Simulation summary

At the B3PW91 level, Cu2GaBTe4 (#82) shows a theoretical direct band gap of 2.102 eV.
At the HSE06 level, ordered Ge0.75Sn0.25O2 (#47) shows a theoretical direct band gap of 3.084 eV.
At the HSEsol+SOC level, InGa7Se6S2 (P3m1) (+2% uniaxial strain along [11-20], other dimensions held) shows a theoretical direct band gap of 1.444 eV.
At the HSE06 level, LaVO4 (#88) shows a theoretical direct band gap of 4.806 eV.